Simulation summary

When ScZr2Ru5Si2 (P4/mbm) is calculated with DFT (r2SCAN), the color coordinate L* is 78, the CIE a* is 1, the CIE b* is 3 and the C* is 3.
When CoGaCr4S8 (F-43m) is calculated with DFT (r2SCAN), the E_above_hull is 0.0 meV/atom, the crystal binding energy relative to isolated atoms is 4.19 eV per atom and the ρ is 4.00 g/cm^3.